## Ca16GeMo15O48 (P-1)
r²SCAN+U results
shear modulus: 83 GPa
Young's modulus: 216 GPa